First-principles data

1. CoAu3Cu2Sn6 (C2/m), (100) surface, 13.0 Å film: r2SCAN+rVV10 γ_surf 1.13 J/m^2
2. SnPb4SeTe4(110) (I4mm, no. 107), 9.5 Å thick film: r²SCAN γ_surf 0.19 J/m^2
3. InY2La(100) (I-4m2, no. 119), 9.5 Å thick film: HSE (remark: doubtful: it includes the strain energy of another functional's geometry) γ_surf 0.86 J/m^2
4. SnTiS4(110) (Imma, no. 74), 7.5 Å thick film: GGA-PBEsol γ_surf 0.36 J/m^2
5. Ga6YCa2(10-10) (P6/mmm, no. 191), 12.7 Å thick film: HSE (remark: doubtful: it includes the strain energy of another functional's geometry) γ_surf 0.95 J/m^2
6. SrBaSi(100) (Pnma, no. 62), 12.6 Å thick film: BLYP γ_surf 0.35 J/m^2
7. Pd5Au (C2/m), (010) surface, 12.4 Å film: r2SCAN+SOC (remark: doubtful: it includes the strain energy of another functional's geometry) γ_surf 1.77 J/m^2
8. Al2Ga3P4Sb(010) (Imm2, no. 44), 5.9 Å thick film: HSE (remark: doubtful: it includes the strain energy of another functional's geometry) γ_surf 0.85 J/m^2
9. Pt3Pd7 (C2/m), (100) surface, 6.9 Å film: PET-OMat-S (machine-learned potential) γ_surf 1.74 J/m^2
10. CuSc2S(110) (Cmcm, no. 63), 10.5 Å thick film: GGA-PBEsol γ_surf 1.53 J/m^2
11. ZrLa2CaO6(010) (P21/c, no. 14), 12.0 Å thick film: r²SCAN γ_surf 1.10 J/m^2
12. GaInSb2(110) (Pmc21, no. 26), 11.6 Å thick film: GGA-PBEsol (remark: doubtful: the k-mesh, or the interpolation on it, may be too coarse) γ_surf 0.43 J/m^2